Task: estimate the PBEsol result for Zr7VFeNi7As8 in Pm.
Answer: shear modulus of elasticity 80 GPa and elastic modulus 208 GPa